DFT results

Calculations on Fe3Co4Pt3 (P3m1) with HSEsol yield a density of states within about 0.2 eV of the Fermi energy of 0.357 states/eV per atom, a spin polarisation in the vicinity of the Fermi level of -26.99 % and a max. atomic spin moment m_s of 3.212 Bohr magnetons.
Calculations on TiZrMo2Si4 (Pm) with MS2 yield a density of states within about 0.2 eV of the Fermi energy of 0.673 states/eV per atom.
With PBEsol+SOC, we obtain for Al2FePd6 (Fmmm) a density of states within about 0.2 eV of the Fermi energy of 0.668 states/eV per atom, a max. atomic spin moment m_s of 3.114 Bohr magnetons and a maximum absolute local orbital moment of 0.045 Bohr magnetons.
Calculations on Ni3Au2AgBi2 (Amm2) with OFR2 yield a density of states within about 0.2 eV of the Fermi energy of 0.573 states/eV per atom.
With r2SCAN, we obtain for LaLuAsBi (R3m) (+3% biaxial strain in the (0001) plane) a density of states within about 0.2 eV of the Fermi energy of 0.101 states/eV per atom, a strain energy E_s of 16.12 meV per atom and an avg. in-plane stress (+ = tension) of 2.934 GPa.
With r2SCAN, we obtain for Sc2SbSe (R-3m) a density of states within about 0.2 eV of the Fermi energy of 0.476 states/eV per atom and a mean Fermi speed of 5.031 10⁵ m/s.
Calculations on VReSe3Te (Pm) with r2SCAN+rVV10 yield a density of states within about 0.2 eV of the Fermi energy of 0.341 states/eV per atom.
Calculations on VSn2S6 (R-3) with rVV10 yield a density of states within about 0.2 eV of the Fermi energy of 0.466 states/eV per atom.
Calculations on AgNi4Ca2Sb3 (P-4m2) with MS1 yield a density of states within about 0.2 eV of the Fermi energy of 0.508 states/eV per atom.
Calculations on Ga3P2As (Immm) with PBEsol yield a density of states within about 0.2 eV of the Fermi energy of 0.505 states/eV per atom.
With PBEsol, we obtain for CoPd2Zr (P4/mmm) a density of states within about 0.2 eV of the Fermi energy of 0.715 states/eV per atom, a mean Fermi speed of 2.490 10⁵ m/s, a spin polarisation in the vicinity of the Fermi level of -82.20 %, a G_Hill of 98.41 GPa, an E_VRH of 252.7 GPa and an elastic stiffness coefficient c11 of 286.7 GPa.
Calculations on Zn2RhMgO6 (R3) (under 5 GPa pressure) with PBEsol yield a density of states within about 0.2 eV of the Fermi energy of 0.689 states/eV per atom.
Calculations on Nb4V2Mo3 (P-3m1) (+2% biaxial strain in the (0001) plane) with r2SCAN+rVV10 yield a density of states within about 0.2 eV of the Fermi energy of 1.016 states/eV per atom.
With r2SCAN, we obtain for Ru2ScSb2 (I4/mmm) a density of states within about 0.2 eV of the Fermi energy of 0.488 states/eV per atom.
Calculations on Al6CoGe2 (P-6) (uniaxially strained by -3% along [11-20]) with r2SCAN yield a density of states within about 0.2 eV of the Fermi energy of 0.317 states/eV per atom, a strain energy E_s of 3.933 meV per atom and a σ_uniaxial (tensile > 0) of -2.123 GPa.
With BEEF-vdW, we obtain for CdAu3 (I4/mmm) (uniaxially strained by -1% along [110]) a density of states within about 0.2 eV of the Fermi energy of 0.295 states/eV per atom, a mean Fermi speed of 13.45 10⁵ m/s, a strain energy E_s of 0.486 meV per atom and a σ_uniaxial (tensile > 0) of -0.761 GPa.
Calculations on AlB2-type yttrium disilicide ([1-100], [11-20] shear strain component = +2.25%) with PBEsol yield a density of states within about 0.2 eV of the Fermi energy of 0.579 states/eV per atom and a mean Fermi speed of 6.842 10⁵ m/s.
Calculations on AgRuNi2C (P4/mmm) with LAK yield a density of states within about 0.2 eV of the Fermi energy of 1.060 states/eV per atom.
With BEEF-vdW, we obtain for Pt4Co2Ru2Fe (Cm) a density of states within about 0.2 eV of the Fermi energy of 1.352 states/eV per atom, a spin polarisation in the vicinity of the Fermi level of -8.73 % and a max. atomic spin moment m_s of 2.840 Bohr magnetons.
With HSE06, we obtain for Ta3NbW2Pt2 (Pmm2) a density of states within about 0.2 eV of the Fermi energy of 0.512 states/eV per atom.
With LDA, we obtain for Hf2Zr3N4 (P-3m1) (at 12 GPa) (remark: doubtful) a density of states within about 0.2 eV of the Fermi energy of 0.435 states/eV per atom.
Calculations on Nb2VCN2 (P-3m1) with AM05 yield a density of states within about 0.2 eV of the Fermi energy of 0.601 states/eV per atom.
With LDA, we obtain for CrVP (P-62m) (same cell size and shape as TiCrP) a density of states within about 0.2 eV of the Fermi energy of 1.082 states/eV per atom.
Calculations on TiSrH4 (R-3m) (under 2 GPa pressure) with HSE06 yield a density of states within about 0.2 eV of the Fermi energy of 0.184 states/eV per atom.
With LDA, we obtain for Si3Se4 (C2/m) (on the lattice of Ge3Se4) a density of states within about 0.2 eV of the Fermi energy of 0.328 states/eV per atom.
Calculations on Co5Mn3 (Pmm2) with PBEsol yield a density of states within about 0.2 eV of the Fermi energy of 1.246 states/eV per atom, a spin polarisation in the vicinity of the Fermi level of 10.89 % and a max. atomic spin moment m_s of 1.005 Bohr magnetons.
Calculations on A15 AuTa3 (Pm-3n) with PBEsol yield a density of states within about 0.2 eV of the Fermi energy of 1.403 states/eV per atom, a G_Hill of 75.43 GPa, an E_VRH of 203.2 GPa, an elastic stiffness coefficient c11 of 423.6 GPa, an elastic stiffness coefficient c12 of 119.6 GPa and an elastic stiffness coefficient c44 of 45.24 GPa.
With HSE06, we obtain for Hf4CrC2N3 (I4mm) (on the lattice of Ti4CrC2N3) a density of states within about 0.2 eV of the Fermi energy of 0.183 states/eV per atom, a spin polarisation in the vicinity of the Fermi level of 12.35 % and a max. atomic spin moment m_s of 2.277 Bohr magnetons.
With PBEsol, we obtain for RhYP (I4_1md) a density of states within about 0.2 eV of the Fermi energy of 0.488 states/eV per atom.
With LDA, we obtain for PdSnTe3Se (P3m1) (under biaxial strain of +1.5% in the (0001) plane) a density of states within about 0.2 eV of the Fermi energy of 0.445 states/eV per atom.
Calculations on Al4CoPt2Ir (Cmmm) with HSE06 yield a density of states within about 0.2 eV of the Fermi energy of 0.195 states/eV per atom.
With r2SCAN, we obtain for Hf2TaS5Te (P3m1) a density of states within about 0.2 eV of the Fermi energy of 0.343 states/eV per atom.